Relaxed structures from a DFT study of interstitial Ru at the 30° Shockley partial in Si (Fd-3m)

They can include metastable forms and reference structures, such as a clean host or a free molecule. Learned potentials proposed many of the starting structures, and made any amorphous part.

The defect in the dipole's cell (RuSi576), relaxed in r2SCAN:
577
Lattice="20.5541 -18.8822 0.9265 19.5229 18.8822 -0.7957 0 0 15.3992" pbc="T T T"
Si 11.993 9.033 -0.318
Si 27.573 9.816 -0.253
Si 25.391 6.666 -0.159
Si 25.367 9.015 -0.175
Si 14.234 9.812 -0.206
Si 14.258 12.18 -0.194
Si 16.552 3.535 -0.078
Si 23.235 3.529 -0.052
Si 16.501 5.891 -0.148
Si 23.179 5.881 -0.112
Si 18.727 6.67 -0.117
Si 18.708 9.027 -0.138
Si 20.932 9.808 -0.13
Si 20.94 12.165 -0.108
Si 23.16 12.95 -0.13
Si 16.499 12.958 -0.124
Si 16.556 15.319 -0.058
Si 23.194 15.306 -0.069
Si 21.025 2.742 -0.033
Si 18.799 16.109 -0.027
Si 12.379 -0.41 0.145
Si 18.916 -0.396 0.09
Si 25.678 -0.393 0.105
Si 14.55 0.391 0.074
Si 21.121 0.388 0.076
Si 19.051 -2.749 0.187
Si 12.423 -2.778 0.27
Si 25.775 -2.74 0.275
Si 30.608 0.784 0.332
Si 28.092 -6.651 0.408
Si 10.289 -6.035 0.439
Si 10.285 -3.726 0.439
Si 30.336 -3.428 0.448
Si 30.324 -5.823 0.507
Si 8.052 -6.732 0.561
Si 5.878 -2.772 0.672
Si 32.626 -2.75 0.748
Si 5.95 -0.391 0.846
Si 3.786 0.411 0.934
Si 32.902 -0.396 0.98
Si 39.531 -0.404 1.064
Si 37.333 0.403 1.106
Si 4.065 2.766 1.159
Si 6.334 3.532 1.242
Si 6.378 5.897 1.32
Si 33.145 3.631 1.437
Si 33.143 5.965 1.479
Si 8.627 6.65 1.52
Si 28.712 6.699 1.626
Si 28.694 9.043 1.641
Si 10.875 9.845 1.579
Si 9.184 -0.623 1.717
Si 10.951 2.696 1.682
Si 13.137 5.882 1.683
Si 15.358 9.033 1.733
Si 13.175 3.519 1.766
Si 26.568 3.528 1.804
Si 19.846 5.882 1.817
Si 26.514 5.884 1.751
Si 15.368 6.671 1.76
Si 22.064 6.664 1.811
Si 22.04 9.017 1.792
Si 17.59 9.813 1.782
Si 24.257 9.798 1.757
Si 24.256 12.147 1.776
Si 17.607 12.173 1.804
Si 19.837 12.956 1.825
Si 17.683 2.746 1.87
Si 24.361 2.743 1.871
Si 31.032 2.725 1.898
Si 19.901 3.528 1.879
Si 19.886 15.313 1.891
Si 22.112 16.108 1.879
Si 15.598 -0.398 2.047
Si 22.264 -0.398 1.996
Si 11.245 0.369 2.04
Si 17.803 0.393 2.012
Si 24.467 0.389 1.972
Si 17.968 -16.109 2.085
Si 20.195 -15.315 2.071
Si 20.244 -12.956 2.149
Si 20.182 -3.532 2.12
Si 15.727 -2.752 2.133
Si 22.399 -2.75 2.129
Si 22.475 -12.171 2.167
Si 15.833 -12.149 2.203
Si 15.828 -9.802 2.231
Si 22.494 -9.81 2.199
Si 18.043 -9.02 2.194
Si 24.729 -9.028 2.248
Si 18.019 -6.668 2.183
Si 24.723 -6.661 2.23
Si 13.572 -5.905 2.246
Si 20.236 -5.886 2.175
Si 13.528 -3.552 2.196
Si 26.936 -3.49 2.236
Si 29.022 -0.279 2.151
Si 26.96 -5.865 2.309
Si 9.17 -2.883 2.329
Si 29.187 -2.667 2.337
Si 29.201 -9.849 2.405
Si 11.389 -9.066 2.352
Si 11.377 -6.728 2.374
Si 31.445 -6.654 2.464
Si 6.945 -5.958 2.503
Si 6.962 -3.619 2.546
Ru 31.252 0.411 2.472
Si 33.693 -5.897 2.643
Si 33.733 -3.529 2.7
Si 7.254 0.367 2.695
Si 35.993 -2.762 2.794
Si 2.715 -0.405 2.852
Si 0.524 0.402 2.897
Si 36.168 -0.397 2.994
Si 33.983 0.479 3.006
Si 7.479 2.708 3.15
Si 34.228 2.819 3.309
Si 32.029 6.72 3.426
Si 9.749 3.435 3.538
Si 9.754 5.827 3.479
Si 11.993 9.033 3.532
Si 29.775 3.702 3.623
Si 29.795 6.014 3.562
Si 11.99 6.652 3.58
Si 14.231 9.82 3.644
Si 27.586 9.806 3.592
Si 14.32 2.738 3.732
Si 16.497 5.886 3.702
Si 23.186 5.882 3.734
Si 18.723 6.667 3.732
Si 25.398 6.669 3.683
Si 18.708 9.025 3.71
Si 25.372 9.02 3.67
Si 20.933 9.808 3.718
Si 14.25 12.191 3.657
Si 20.947 12.166 3.738
Si 16.492 12.964 3.726
Si 23.17 12.951 3.716
Si 21.031 2.744 3.813
Si 27.634 2.776 3.762
Si 16.546 3.528 3.773
Si 23.241 3.529 3.792
Si 16.54 15.326 3.794
Si 23.216 15.309 3.775
Si 18.782 16.111 3.825
Si 18.953 -0.394 3.931
Si 25.502 -0.401 3.942
Si 21.155 0.391 3.916
Si 27.659 0.417 3.918
Si 21.277 -16.113 3.989
Si 16.911 -15.293 4.042
Si 23.519 -15.319 4.017
Si 19.058 -2.747 4.035
Si 12.227 -0.427 4.05
Si 14.439 0.388 3.954
Si 23.577 -12.96 4.095
Si 16.928 -12.941 4.111
Si 19.145 -12.161 4.084
Si 19.152 -9.806 4.116
Si 21.375 -9.027 4.121
Si 21.354 -6.672 4.108
Si 16.905 -5.889 4.109
Si 23.579 -5.894 4.138
Si 16.85 -3.537 4.058
Si 23.528 -3.539 4.075
Si 12.417 -2.774 4.126
Si 25.749 -2.744 4.12
Si 25.819 -12.186 4.162
Si 12.51 -9.831 4.248
Si 25.845 -9.818 4.186
Si 14.715 -9.026 4.166
Si 14.695 -6.677 4.159
Si 28.084 -9.038 4.303
Si 28.092 -6.659 4.26
Si 10.246 -5.915 4.295
Si 10.227 -3.554 4.301
Si 30.343 -3.468 4.305
Si 8.049 -6.729 4.41
Si 30.331 -5.849 4.363
Si 5.92 -2.793 4.513
Si 32.612 -2.721 4.617
Si 6.132 -0.43 4.633
Si 3.923 0.393 4.736
Si 32.846 -0.364 4.921
Si 39.458 -0.4 4.921
Si 30.763 0.661 4.856
Si 37.252 0.407 4.965
Si 4.085 2.756 4.997
Si 6.348 3.521 5.075
Si 6.387 5.89 5.161
Si 33.118 3.628 5.256
Si 33.135 5.961 5.33
Si 8.632 6.648 5.365
Si 10.877 9.84 5.433
Si 10.925 2.682 5.548
Si 30.911 2.897 5.472
Si 13.129 5.871 5.536
Si 28.699 6.723 5.523
Si 28.69 9.059 5.515
Si 13.162 3.503 5.62
Si 26.499 5.908 5.615
Si 15.364 6.663 5.61
Si 15.357 9.028 5.578
Si 22.041 9.017 5.639
Si 17.591 9.809 5.629
Si 24.257 9.795 5.605
Si 24.253 12.144 5.629
Si 17.61 12.17 5.646
Si 17.687 2.747 5.716
Si 24.338 2.748 5.736
Si 19.904 3.529 5.726
Si 26.53 3.559 5.678
Si 19.848 5.883 5.664
Si 22.065 6.664 5.657
Si 19.841 12.954 5.669
Si 19.893 15.313 5.729
Si 22.122 16.108 5.716
Si 28.887 -0.366 5.797
Si 17.825 0.394 5.834
Si 17.96 -16.112 5.949
Si 20.188 -15.317 5.932
Si 15.63 -0.398 5.853
Si 22.238 -0.399 5.875
Si 24.431 0.394 5.865
Si 20.237 -12.959 6.002
Si 22.467 -12.173 6.02
Si 15.825 -12.149 6.05
Si 22.487 -9.813 6.05
Si 18.04 -9.021 6.046
Si 18.015 -6.669 6.037
Si 20.233 -5.888 6.027
Si 13.535 -3.554 6.045
Si 20.177 -3.534 5.973
Si 15.732 -2.752 5.975
Si 22.393 -2.752 5.982
Si 11.094 0.35 5.991
Si 15.824 -9.802 6.082
Si 24.721 -9.034 6.099
Si 24.712 -6.672 6.078
Si 13.577 -5.906 6.088
Si 26.91 -3.518 6.079
Si 11.389 -9.064 6.179
Si 11.38 -6.728 6.176
Si 26.944 -5.884 6.156
Si 29.14 -2.699 6.15
Si 29.203 -9.851 6.254
Si 31.447 -6.661 6.322
Si 9.146 -2.874 6.307
Si 6.94 -5.962 6.357
Si 6.946 -3.624 6.424
Si 33.688 -5.887 6.499
Si 33.726 -3.513 6.567
Si 2.765 -0.403 6.639
Si 7.096 0.394 6.645
Si 35.988 -2.757 6.653
Si 0.566 0.402 6.691
Si 36.121 -0.388 6.882
Si 33.909 0.447 6.948
Si 9.145 -0.621 6.961
Si 7.451 2.725 7.02
Si 34.154 2.798 7.156
Si 9.748 5.832 7.333
Si 32.026 6.727 7.28
Si 9.734 3.443 7.394
Si 29.831 3.588 7.445
Si 29.821 5.936 7.421
Si 11.987 6.649 7.431
Si 11.995 9.029 7.382
Si 27.57 9.824 7.447
Si 16.504 5.889 7.55
Si 25.383 6.677 7.544
Si 25.364 9.024 7.526
Si 14.234 9.815 7.488
Si 14.259 12.184 7.498
Si 14.335 2.739 7.58
Si 27.65 2.774 7.594
Si 16.556 3.533 7.622
Si 23.174 5.885 7.589
Si 18.73 6.669 7.582
Si 18.71 9.026 7.559
Si 20.935 9.806 7.568
Si 20.942 12.163 7.588
Si 23.163 12.948 7.567
Si 16.502 12.957 7.57
Si 16.559 15.317 7.634
Si 23.196 15.305 7.627
Si 27.789 0.424 7.707
Si 21.017 2.743 7.669
Si 23.224 3.533 7.651
Si 18.802 16.109 7.667
Si 21.294 -16.115 7.832
Si 12.381 -0.409 7.846
Si 18.91 -0.396 7.793
Si 25.595 -0.395 7.777
Si 14.554 0.391 7.776
Si 21.112 0.389 7.78
Si 16.861 -15.312 7.889
Si 23.534 -15.323 7.858
Si 23.583 -12.963 7.938
Si 19.132 -12.171 7.935
Si 16.842 -3.534 7.91
Si 23.529 -3.536 7.926
Si 19.05 -2.748 7.887
Si 16.909 -12.955 7.96
Si 25.825 -12.192 8.006
Si 19.146 -9.814 7.966
Si 25.846 -9.823 8.033
Si 14.709 -9.028 8.018
Si 21.371 -9.031 7.972
Si 14.684 -6.679 8.012
Si 21.354 -6.673 7.958
Si 16.895 -5.888 7.961
Si 23.58 -5.893 7.988
Si 12.424 -2.777 7.97
Si 25.753 -2.746 7.969
Si 12.495 -9.811 8.101
Si 28.087 -6.66 8.109
Si 10.29 -6.034 8.14
Si 10.286 -3.725 8.139
Si 30.324 -3.445 8.148
Si 28.084 -9.04 8.152
Si 30.322 -5.836 8.206
Si 8.05 -6.726 8.261
Si 5.881 -2.777 8.37
Si 32.596 -2.71 8.496
Si 5.953 -0.394 8.538
Si 3.789 0.411 8.621
Si 39.541 -0.403 8.737
Si 37.347 0.403 8.774
Si 32.803 -0.36 8.898
Si 4.068 2.764 8.857
Si 6.336 3.531 8.941
Si 6.379 5.896 9.019
Si 33.113 3.616 9.131
Si 33.134 5.954 9.181
Si 8.628 6.649 9.22
Si 28.696 6.732 9.343
Si 10.877 9.841 9.279
Si 9.183 -0.623 9.417
Si 10.951 2.696 9.383
Si 30.906 2.888 9.383
Si 13.138 5.881 9.383
Si 15.361 9.03 9.426
Si 28.687 9.066 9.351
Si 13.176 3.518 9.466
Si 26.544 3.549 9.521
Si 19.847 5.884 9.52
Si 26.504 5.902 9.46
Si 15.37 6.668 9.457
Si 22.066 6.665 9.516
Si 22.041 9.018 9.494
Si 17.593 9.81 9.479
Si 24.257 9.801 9.461
Si 24.255 12.15 9.478
Si 17.611 12.169 9.498
Si 19.841 12.953 9.521
Si 17.685 2.746 9.573
Si 24.347 2.748 9.578
Si 19.903 3.529 9.585
Si 19.892 15.311 9.584
Si 22.117 16.107 9.574
Si 22.256 -0.399 9.702
Si 28.825 -0.375 9.672
Si 11.244 0.369 9.74
Si 17.807 0.394 9.718
Si 24.453 0.394 9.68
Si 17.966 -16.113 9.781
Si 20.192 -15.317 9.768
Si 20.241 -12.96 9.847
Si 20.178 -3.534 9.821
Si 15.728 -2.751 9.835
Si 22.394 -2.752 9.831
Si 15.601 -0.397 9.751
Si 15.823 -12.153 9.903
Si 22.471 -12.176 9.866
Si 15.824 -9.804 9.931
Si 22.488 -9.817 9.898
Si 18.04 -9.023 9.894
Si 24.721 -9.038 9.947
Si 18.017 -6.67 9.883
Si 24.709 -6.676 9.928
Si 13.573 -5.902 9.947
Si 20.233 -5.888 9.875
Si 13.53 -3.549 9.897
Si 26.902 -3.524 9.932
Si 30.894 0.619 9.941
Si 26.941 -5.888 10.007
Si 9.17 -2.883 10.03
Si 29.127 -2.703 10.009
Si 29.202 -9.85 10.105
Si 11.389 -9.061 10.057
Si 11.377 -6.723 10.077
Si 31.451 -6.658 10.161
Si 6.947 -5.962 10.209
Si 6.963 -3.621 10.249
Si 33.701 -5.904 10.34
Si 33.749 -3.54 10.398
Si 7.25 0.366 10.394
Si 36.017 -2.772 10.492
Si 2.727 -0.406 10.538
Si 0.542 0.403 10.575
Si 36.293 -0.415 10.694
Si 34.128 0.391 10.736
Si 7.478 2.707 10.85
Si 34.208 2.765 10.993
Si 32.031 6.717 11.13
Si 9.749 3.434 11.238
Si 9.754 5.827 11.179
Si 11.994 9.033 11.233
Si 29.798 3.713 11.278
Si 29.793 6.021 11.269
Si 11.989 6.651 11.28
Si 14.235 9.808 11.339
Si 27.589 9.8 11.312
Si 14.261 12.174 11.348
Si 14.319 2.738 11.434
Si 27.659 2.764 11.439
Si 16.497 5.887 11.402
Si 23.189 5.882 11.442
Si 18.723 6.669 11.434
Si 25.4 6.675 11.395
Si 18.708 9.026 11.41
Si 25.372 9.024 11.378
Si 20.932 9.81 11.419
Si 20.946 12.167 11.439
Si 16.501 12.952 11.424
Si 23.169 12.952 11.418
Si 21.036 2.744 11.521
Si 16.545 3.529 11.474
Si 23.247 3.528 11.507
Si 16.56 15.31 11.488
Si 23.215 15.31 11.476
Si 18.798 16.107 11.521
Si 18.962 -0.393 11.638
Si 25.521 -0.398 11.641
Si 21.168 0.391 11.63
Si 27.692 0.395 11.56
Si 21.28 -16.112 11.685
Si 16.89 -15.311 11.732
Si 23.522 -15.319 11.715
Si 19.06 -2.747 11.738
Si 14.438 0.388 11.655
Si 16.921 -12.954 11.807
Si 23.579 -12.959 11.793
Si 19.14 -12.169 11.782
Si 19.148 -9.812 11.815
Si 21.372 -9.03 11.82
Si 21.352 -6.674 11.808
Si 16.905 -5.889 11.81
Si 23.578 -5.895 11.838
Si 16.852 -3.536 11.759
Si 23.526 -3.539 11.777
Si 12.416 -2.773 11.827
Si 25.745 -2.744 11.82
Si 12.226 -0.427 11.75
Si 25.821 -12.185 11.861
Si 25.846 -9.817 11.885
Si 14.716 -9.026 11.867
Si 14.695 -6.677 11.86
Si 12.512 -9.833 11.95
Si 28.086 -9.036 12.002
Si 28.094 -6.656 11.957
Si 10.246 -5.914 11.998
Si 30.334 -5.838 12.049
Si 10.225 -3.553 12.002
Si 30.35 -3.451 11.989
Si 8.05 -6.732 12.121
Si 5.919 -2.792 12.214
Si 32.641 -2.742 12.319
Si 6.126 -0.429 12.335
Si 3.917 0.393 12.438
Si 30.945 0.601 12.396
Si 33.012 -0.409 12.629
Si 39.527 -0.407 12.616
Si 37.35 0.403 12.655
Si 4.084 2.757 12.697
Si 6.347 3.521 12.775
Si 33.145 3.607 12.946
Si 6.387 5.891 12.861
Si 33.146 5.946 13.025
Si 30.952 2.846 13.097
Si 8.632 6.649 13.065
Si 10.876 9.848 13.131
Si 10.924 2.682 13.248
Si 13.128 5.872 13.236
Si 28.702 9.029 13.231
Si 13.16 3.504 13.32
Si 26.515 5.893 13.317
Si 15.363 6.663 13.31
Si 28.725 6.679 13.256
Si 15.357 9.027 13.28
Si 22.039 9.018 13.341
Si 17.59 9.809 13.331
Si 24.255 9.797 13.31
Si 24.251 12.146 13.332
Si 28.988 -0.356 13.409
Si 17.687 2.748 13.417
Si 24.37 2.743 13.443
Si 19.903 3.53 13.429
Si 26.572 3.543 13.376
Si 19.847 5.884 13.366
Si 22.065 6.665 13.36
Si 17.61 12.169 13.351
Si 19.841 12.955 13.371
Si 19.894 15.313 13.434
Si 22.122 16.11 13.42
Si 17.825 0.395 13.536
Si 17.965 -16.111 13.639
Si 20.19 -15.312 13.626
Si 15.63 -0.399 13.553
Si 22.275 -0.397 13.585
Si 24.484 0.391 13.585
Si 20.242 -12.955 13.699
Si 15.83 -12.152 13.747
Si 22.471 -12.169 13.718
Si 22.491 -9.809 13.749
Si 18.042 -9.021 13.745
Si 18.018 -6.669 13.738
Si 20.236 -5.886 13.728
Si 13.534 -3.555 13.745
Si 20.183 -3.531 13.675
Si 15.732 -2.753 13.675
Si 22.402 -2.75 13.687
Si 11.09 0.35 13.69
Si 15.827 -9.804 13.781
Si 24.725 -9.028 13.798
Si 24.719 -6.665 13.777
Si 13.577 -5.908 13.789
Si 26.923 -3.502 13.775
Si 29.159 -2.686 13.837
Si 11.39 -9.069 13.88
Si 11.379 -6.732 13.876
Si 26.953 -5.871 13.853
Si 29.203 -9.848 13.954
Si 31.447 -6.65 14.017
Si 9.144 -2.873 14.008
Si 6.938 -5.96 14.062
Si 6.944 -3.622 14.127
Si 33.703 -5.917 14.191
Si 33.757 -3.558 14.243
Si 36.013 -2.77 14.343
Si 7.09 0.395 14.348
Si 2.768 -0.402 14.353
Si 0.571 0.401 14.412
Si 36.245 -0.409 14.555
Si 34.075 0.422 14.571
Si 9.141 -0.62 14.661
Si 7.449 2.725 14.72
Si 34.178 2.783 14.856
Si 9.747 5.832 15.033
Si 32.035 6.713 14.975
Si 9.733 3.444 15.094
Si 29.869 5.831 15.143
Si 11.985 6.652 15.131
Si 29.957 3.403 15.198
Si 14.333 2.738 15.279
Si 27.71 2.745 15.284
Si 27.939 0.402 15.411
Si 21.292 -16.113 15.531
Si 16.873 -15.308 15.587
Si 23.532 -15.321 15.557
Si 23.584 -12.961 15.638
Si 19.139 -12.167 15.633
Si 16.842 -3.535 15.609
Si 23.545 -3.53 15.628
Si 16.917 -12.952 15.658
Si 25.826 -12.189 15.706
Si 19.151 -9.81 15.665
Si 25.849 -9.819 15.733
Si 14.71 -9.033 15.717
Si 21.376 -9.026 15.671
Si 14.684 -6.683 15.711
Si 21.361 -6.669 15.658
Si 16.895 -5.889 15.66
Si 23.589 -5.887 15.688
Si 12.496 -9.821 15.798
Si 28.086 -9.034 15.852
